## single Rh adatom at an A-type step on Rh(111) with 50% Sb in the edge row, at every other site
transition-state theory on r2SCAN+rVV10 with PBEsol's prefactor results
remark: this method missed its lab check on barriers; the adatom is metastable, as it's lower once it enters or rearranges the surface; the slab's magnetism may be an artefact; the added element's arrangement is assumed
downhill hop rate across the step edge, per path, 25 °C: 33 s⁻¹
downhill hop rate across the step edge, per path, 100 °C: 5200 s⁻¹
downhill hop rate across the step edge, per path, 250 °C: 1.6e+06 s⁻¹
downhill hop rate across the step edge, per path, 400 °C: 4e+07 s⁻¹

## β-Si3N4(0001) with 6.0 NH2/nm² and 6.0 NH/nm², band of the Si-N stretch of NH2 bonded to Si (mixed with the motion of the slab's own bonds; one mode per cell) at the reacting site after the step N-H* + SiMe3(NMe2) → N-SiMe2(NMe2)* + CH4, computational cell 1.5 nm² in area
rev-vdW-DF2 results
remark: such values missed their lab check in r2SCAN+rVV10; the product may have lower forms
ω_harm: 833 1/cm

## amorphous InGaZnO4 of low density (5.53 g/cm³), O atom (bonded to 4 In; 3.52 Å from the defect) at interstitial H (charge -1; as a hydroxyl; nearest metals Ga at 2.4 Å, In at 2.6 Å, In at 2.7 Å, Ga at 2.7 Å and Ga at 2.9 Å)
r²SCAN results
remark: such values missed their lab check; a learned potential made the glass; metals trap two of the electrons, and in HSE06 such forms are almost never as stable as charge +1
¹⁷O QCC (C_Q): -2.31 MHz
quadrupolar asymmetry: 0.48

## Si (Fd-3m), Si primary knock-on atom (PKA), E_PKA = 14.3 eV, single run, coordination 4 Si, 144-atom box, 0 K, recoil angle ≈3° to [110] and 37° to a PKA-to-neighbor bond vector, impact parameter b = 0.2 Å for Si 3.8 Å ahead
r²SCAN results
remark: not checked against measurements
trajectory's peak potential energy above that of the defect-free crystal: 12.55 eV

## NH3 on the clean (001) surface of tetragonal β-Mo2N-type W2N, adsorbed as the whole molecule, 0.68 per square nanometre
rev-vdW-DF2 results
remark: the surface is metastable, as it has a lower form
shortest bond from adsorbate N to surface W: 2.25 Å

## GaN (P63mc), interstitial Cu at the threading mixed (a+c) dislocation, Burgers vector 1/3⟨11-23⟩, line along [0001], glide plane (1-100), lowest core structure found, one defect per 10.4 Å of line
r²SCAN results
Cu nearest-neighbour distance at the dislocation core (q = +1): 1.92 Å
Löwdin charge on Cu at the dislocation core in charge state +1: 1.10 e
distance of the lowest-energy site from the dislocation core centre, charge state +1: 4.1 Å
excess Voronoi cell volume in the defect-free core at its preferred segregation site (charge state +1): 9.5 %

## gas-phase silyl group transfer between GaF3 and SiH2Cl2 producing Ga(SiHCl2)F2 and HF
ωB97X-D3(BJ) results
reacting Ga-F bond length in reactant 1: 1.73 Å
Ga–F Mayer bond order in the first reactant (reacting bond): 1.06
Hirshfeld atomic charge on gallium in reactant 1: 0.83 e
length of the reacting H–Si bond in the second reactant: 1.47 Å
MBO of the reacting H–Si bond in reactant 2: 0.94

## N on O's site in amorphous In-Ga oxide (In:Ga = 1:2), mean over sites
HSE06 results
remark: a learned potential made the glass; not checked against measurements, and a related check on crystals missed; a single hole may be bound too weakly
effective two-electron correlation energy (U_eff): -0.20 eV

## N vacancy close to the interface between SiO2 and the underlying Si3N4, 4.6 Å into a-Si3N4 from interface 1, 3 Si neighbors (E_F = E_VBM of a-Si3N4, μ set by N2 molecules)
HSE06 results
remark: one site in one model; not converged with the cell's size; not checked against measurements
formation energy, charge state +2: 0.57 eV
formation energy, charge state +1: 0.84 eV
formation energy, charge state -3: 14.80 eV

## bulk NiCl2 crystal (R-3m), etch reaction NiCl2(s) + 2 CNCH3(g) → NiCl2(CNCH3)2(g)
RPBE//r2SCAN+rVV10 results
remark: only r2SCAN+rVV10 has a lab check's verdict; another spin state is close in energy
ΔE_rxn per atom removed (overall reaction): -1.49 eV

## amorphous InGaZnO_x (In/Ga/Zn molar ratio 3/1/2), O atom (neighbours Ga at 1.88 Å (which has 5 O), Zn at 2.08 Å (5 O), In at 2.09 Å (5 O), Zn at 2.19 Å (5 O); 3.2 Å from the defect) at an O vacancy holding one H (charge +1; as H on metal; the missing O was bonded to 3 In; nearest metals In at 2.1 Å, In at 2.2 Å, In at 2.6 Å, Zn at 3.3 Å and Zn at 3.5 Å)
HSE06 on r2SCAN geometries results
remark: such values missed their lab check; a learned potential made the glass
¹⁷O QCC (C_Q): 3.63 MHz
quadrupolar asymmetry: 0.81

## bare Al(111), surface Al atom (bonded to 9 Al, and to Hf of the adsorbate; level with the adsorbate-free surface's top heavy atom; one of 3 alike) beside the adsorbed product of the step HfCl4 → HfCl3* + Cl*, coverage 0.91 per nm²
PBEsol ΔSCF on r2SCAN+rVV10 geometries results
remark: its lab check passed, but had no case like this; the product may have lower forms
E_B(Al 2p3/2) (E_F = 0, calibrated to one experimental line): 72.51 eV
Al 2p3/2 binding energy shift relative to the substrate peak: -0.13 eV

## bare Cu(111) surface, bis(ethylcyclopentadienyl)ruthenium adsorbed on a full inhibitor layer of 1-octanethiol (bound by OctSH → C8H17S* + ½ H2; 6.1 per nm²), 1.48 nm² of surface per supercell
r2SCAN+rVV10 results
remark: not checked against measurements
energy change on adsorption of the intact molecule (negative if bound): -0.45 eV

## amorphous Ga-Zn oxide (Ga:Zn = 2:1), O atom (bonded to 2 Ga and 2 Zn at 1.84 to 2.15 Å), defect-free, quenched sample 2
r2SCAN with semicore states results
remark: such values missed their lab check; a learned potential made the glass
¹⁷O QCC (C_Q): 2.84 MHz

## monoclinic HfO2, Hf-site Cr, charge +1, spin 1/2, about C1 symmetry, nucleus: Hf with 7 O at 2.02 to 2.25 Å, 3.1 Å from the atom with the most spin
HSE06 results
remark: hardly checked against measurements for such a metal; the isotropic part lacks core polarization
isotropic hyperfine coupling constant of ¹⁷⁷Hf: 31.7 MHz
dipolar ¹⁷⁷Hf hyperfine coupling constant T (A∥ = a_iso + 2T): 1.84 MHz

## Mo (Im-3m), Fe on Mo's site
PBEsol results
μ_Fe of the defect atom (local, > 0 if aligned with the cell moment): 2.30 Bohr magnetons

## Ru(0001) slab with an ordered (2×2) overlayer of O adatoms in threefold hcp positions (¼ monolayer), surface Ru atom (bonded to 9 Ru, and to C of the adsorbate; 1.1 Å below the adsorbate-free surface's top heavy atom) beside reacted W(CO)6 (split into C5O5W (on Ru) and CO (on Ru)), adsorbed at an areal density of 0.99/nm²
r2SCAN ΔSCF on r2SCAN+rVV10 geometries results
remark: its lab check passed, but had no case like this; other products may be lower
E_B(Ru 3d5/2) (E_F = 0, calibrated to one experimental line): 279.80 eV
Ru 3d5/2 binding energy shift relative to the substrate peak: -0.19 eV
Ru 3d5/2 initial-state shift vs. the substrate line: -0.32 eV
final-state contribution to the Ru 3d5/2 core-level shift relative to the substrate peak: 0.13 eV

## AlH2Cl on Ir(111)
rev-vdW-DF2 results
remark: this method missed its lab check on binding energies; a bond is so stretched that an adsorbate may be little more than its pieces
adsorption free energy in the harmonic approximation at 200 °C and 10 Pa: -2.83 eV
adsorption free energy in the harmonic approximation at 300 °C and 10 Pa: -2.58 eV
adsorption free energy in the harmonic approximation at 400 °C and 10 Pa: -2.33 eV

## Al3Sc(111)/O-terminated α-quartz SiO2(0001) coincidence interface with Ti substituted on Al sites, solute on an Al site, 2.8 Å from the interface, 0.87 nm²/solute, 3:4 matched surface cells, rotated 30°, SiO2 strained by 1.7%/1.7%
r²SCAN results
remark: not checked against measurements; an idealized interface, with no sites tried inside the SiO2; the partner has distorted; a lower structure may exist
E_seg vs. substitutional solute in bulk Al3Sc (E_seg < 0: segregation favored): -0.38 eV

## hydroxylated α-Al2O3(0001), with 15.3 bridging OH per nm², reaction O-H* + MoF6 → O-MoF5* + HF (first ligand exchange), 1.37 nm² cell
RPBE//r2SCAN+rVV10 results
remark: not checked against measurements
binding energy before reaction (negative if bound): 0.65 eV
energy change on going from the separated reactants to the separated products: -0.07 eV
energy of reaction from isolated reactants to adsorbed products, before any product desorbs: -0.41 eV
energy cost of desorbing the gaseous product from the surface: 0.34 eV

## the gas-phase ion-pair formation e⁻ + AlBr3(C2H4) → AlBr3⁻ + C2H4⁺ + e⁻
B2GP-PLYP-D3(BJ)//ωB97X-D3(BJ) results
remark: not checked against measurements
thermochemical threshold at 0 K: 9.28 eV

## aqueous Si–Si hydrolysis of the silicon model cluster Si(SiH3)2(OH)–SiH3, direct mechanism in pure water, no adduct, 3 extra explicit H2O, alternative to the lowest-energy path found
PBE0-D3(BJ)/SMD//B3LYP-D4 results
remark: this method missed its lab check
free energy of activation ΔG_act (25 °C, max. rise from reactants or any prior minimum): 108.6 kJ/mol

## SiO2 (amorphous, surface OH: 4.1 nm⁻²), band of the O-H stretch of hydrogen-bonded OH bonded to Si (one mode per cell) at the reacting site after the step O-H* + SiPh(OMe)3 → O-SiPh(OMe)2* + MeOH, computational cell 1.5 nm² in area
r2SCAN+rVV10 results
remark: such values missed their lab check in r2SCAN+rVV10; one small patch, and a learned potential made the glass; the product may have lower forms; rough for a hydrogen-bonded group
ν_anh (Morse estimate): 3232 1/cm

## gaseous HfCl2, name: hafnium dichloride
ωB97M-V//ωB97X-D3(BJ) results
remark: not checked against measurements; spin-contaminated
VDE (anion): 1.38 eV

## AlMe2(OiPr) adsorbed on bare rutile TiO2(110), adsorbed as the whole molecule, 0.87 per square nanometre
r2SCAN+rVV10 results
remark: at best metastable, as a reacted form is lower in r2SCAN+rVV10
substrate deformation energy E_def,sub: 1.47 eV
deformation energy of the adsorbate: 1.34 eV
interaction energy between the distorted adsorbate and distorted surface: -5.59 eV
nonlocal dispersion component of E_ads: -0.60 eV

## substitutional fluorine impurity (F_O) in amorphous In-Ga-Zn-O of composition In:Ga:Zn = 2:1:2, O site, originally CN = 3 with r(O–Ga) = 1.82, 1.85 Å and r(O–Zn) = 1.98 Å
DD-PBE0 results
remark: a learned potential made the glass; not checked against measurements; one site in one model; includes a lasting rearrangement of the glass
(+1/-1) charge transition level below the CBM: -0.54 eV

## Cu2HfIn (Fm-3m)
RPBE results
remark: not checked against measurements
specific Sharvin conductance, (001) plane: 0.550 ×10¹⁵ S/m²
specific Sharvin conductance, (110) plane: 0.581 ×10¹⁵ S/m²
specific Sharvin conductance, (111) plane: 0.615 ×10¹⁵ S/m²
direction-averaged specific Sharvin conductance: 0.584 ×10¹⁵ S/m²

## gas-phase dissociative ionization e⁻ + FeCpMe(CO) → FeCp(CO)⁺ + CH3 + 2 e⁻
B2GP-PLYP-D3(BJ)//ωB97X-D3(BJ) results
remark: not checked against measurements; a ground state's spin is unsure
thermochemical threshold at 0 K: 9.06 eV

## Pca2₁ ZrO2 with 6.25% Sr on cation sites, compensated by vacancies on 3.12% of O sites, unstressed, one Zr30Sr2O62 special quasi-random structure, single-domain, long axis labelled 1, positive 3 along the polarization relative to the fluorite parent phase
r2SCAN+rVV10 results
remark: not checked against measurements
piezoelectric modulus d33: -2.8 pm/V
piezoelectric modulus d31: -0.7 pm/V
piezoelectric modulus d32: -5.1 pm/V
piezoelectric modulus d15: -4.1 pm/V
piezoelectric modulus d24: 6.9 pm/V
effective piezoelectric coefficient d33,f of a clamped film along c: -4.72 pm/V

## amorphous InGaZnO_x (In/Ga/Zn molar ratio 4/2/3), O atom (bonded to 2 In and 1 Zn at 1.93 to 2.07 Å), non-defective cell, melt-quench realization 5
r²SCAN results
remark: such values missed their lab check; a learned potential made the glass; the sign means little, as η is near 1
¹⁷O QCC (C_Q): 3.51 MHz
quadrupolar asymmetry: 0.92

## amorphous InZnO_x (In/Zn = 1/5), O atom (bonded to 1 In and 3 Zn at 1.94 to 2.12 Å), non-defective cell, melt-quench realization 2
LAK on r2SCAN geometries results
remark: such values missed their lab check; a learned potential made the glass
¹⁷O QCC (C_Q): 1.75 MHz

## the reaction Rh(acac)2* + H* → Rh(acac)* + Hacac* on Si-terminated MnP-type RhSi(011) (axes b < a < c), Hacac: acetylacetone (enol), acac: acetylacetonate
RPBE//rev-vdW-DF2 results
remark: this method puts whole depositions too far uphill
energy of reaction with all species adsorbed separately: -0.12 eV